First-principles data

r²SCAN predicts that Ti diffusion in bulk Rh (remark: this method missed its lab check) has a total activation energy for diffusion of 3.72 eV.
r²SCAN gives S diffusion along the (10-11)[1-210] symmetric tilt grain boundary in hcp Ru (remark: this method missed its lab check) an activation energy for diffusion along [1-210] (including any defect formation energy) of 2.19 eV, an activation energy for diffusion along [10-1-2] (including any defect formation energy) of 3.77 eV, an activation energy difference relative to bulk diffusion, along the easiest direction of -0.80 eV and an effective boundary activation energy with segregation, Q_gb + E_seg, minus the bulk activation energy (lowest-Q direction) of -1.86 eV.